Calculated properties

Calculations on the (P_Si + Ti_Si) complex in 4H-SiC (4H host, spin-1/2 pair with charge 0 on two quasi-cubic silicon sites, roughly C1 symmetry) with PBEsol on HSE06 geometries yield a total spin population on the C atoms of 0.17 electrons, a total spin population on the P atoms of 0.03 electrons, a total spin population on the Si atoms of 0.25 electrons and a total spin population on the Ti atoms of 0.56 electrons.

With r²SCAN on HSE06 geometries, we obtain for the (C_O + La_Hf) complex in baddeleyite-type HfO₂ (net charge -2, electron spin 1/2, host O site with 4 bonds to Hf averaging 2.20 Å, symmetry close to C1) a total spin population on the C atoms of 0.70 electrons, a total spin population on the Hf atoms of 0.05 electrons, a total spin population on the La atoms of 0.09 electrons and a total spin population on the O atoms of 0.16 electrons.

Calculations on the Mo_C defect in cubic diamond (C) (net charge +1, spin state S = 1/2, defect symmetry ~C2v) with HSE yield a total spin population on the C atoms of 0.24 electrons and a total spin population on the Mo atoms of 0.76 electrons.